amorphous In-Ga mixed oxide with a molar In-to-Ga ratio of 1:5, Ga atom (bonded to 4 O; 3.05 Å from the defect) at interstitial H (charge -1; as H on metal; nearest metals Ga at 1.6 Å, Ga at 1.9 Å, Ga at 2.6 Å, Ga at 2.9 Å and Ga at 3.0 Å)
functional: DFT (r2SCAN)
remark: not checked against measurements; a learned potential made the glass; usually not the lowest form at this charge; without the cell's charged background, about 0.2 eV higher per unit of positive charge; with the core hole its sign may differ
initial-state Ga 1s binding energy relative to the average for gallium in the defect-free film: 0.30 eV
Ga 1s BE shift (initial state only, same atom, defective minus pristine): -0.03 eV

amorphous Ga-Zn mixed oxide with a molar Ga-to-Zn ratio of 5:1, Ga atom (neighbours O at 1.83, 1.87 and 1.89 Å; H at 1.56 Å; nearest metal Ga at 3.01 Å; 1.56 Å from the defect) at an O vacancy with one H 3.9 Å away (charge +1; as H on metal; the missing O was bonded to 3 Ga; the metals nearest to the vacant site are Ga at 1.8 Å, Ga at 2.1 Å, Ga at 2.4 Å, Ga at 2.9 Å and Ga at 3.2 Å)
functional: DFT (r2SCAN)
remark: not checked against measurements; a learned potential made the glass; without the cell's charged background, about 0.2 eV higher per unit of positive charge; with the core hole its sign may differ
initial-state Ga 1s binding energy relative to the average for gallium in the defect-free film: 0.19 eV
Ga 1s BE shift (initial state only, same atom, defective minus pristine): -0.01 eV

amorphous Ga-Zn mixed oxide with a molar Ga-to-Zn ratio of 2:1, Ga atom (bonded to 4 O; 3.16 Å from the defect) at interstitial H (charge -1; as H on metal; nearest metals Zn at 1.7 Å, Ga at 1.7 Å, Ga at 3.2 Å, Ga at 3.3 Å and Ga at 3.4 Å)
functional: DFT (r2SCAN)
remark: not checked against measurements; a learned potential made the glass; usually not the lowest form at this charge; includes a lasting rearrangement of the glass; without the cell's charged background, about 0.2 eV higher per unit of positive charge; with the core hole its sign may differ
initial-state Ga 1s binding energy relative to the average for gallium in the defect-free film: -0.15 eV
Ga 1s BE shift (initial state only, same atom, defective minus pristine): -0.48 eV

amorphous Ga2O3, Ga atom (bonded to 4 O; to 5 O without the defect; 3.45 Å from the defect) at interstitial H (charge -1; as a hydroxyl; nearest metals Ga at 2.4 Å, Ga at 2.5 Å, Ga at 2.8 Å, Ga at 3.0 Å and Ga at 3.0 Å)
functional: DFT (r2SCAN)
remark: not checked against measurements; a learned potential made the glass; metals trap two of the electrons; includes a lasting rearrangement of the glass; without the cell's charged background, about 0.2 eV higher per unit of positive charge; with the core hole its sign may differ
initial-state Ga 1s binding energy relative to the average for gallium in the defect-free film: 0.72 eV
Ga 1s BE shift (initial state only, same atom, defective minus pristine): 0.56 eV